Simulation summary

Q: What does rVV10 give for ordered MoSe0.5Te1.5 [Pm] (uniaxial strain ε = +3% along [100])?
A: The volume is 25.8 Å³/atom.

Task: estimate the MACE-MPA-0 (machine-learned potential) result for Co3TaS4 [P-43m] (remark: not the ground state).
Answer: volume 17.7 Å³/atom

Q: What does hybrid DFT (HSE06) give for Hg3SSe2 [P3m1]?
A: The volume is 28.4 Å³/atom.

Task: estimate the hybrid DFT (HSE06) result for AlWTa2 [Fm-3m].
Answer: volume 16.8 Å³/atom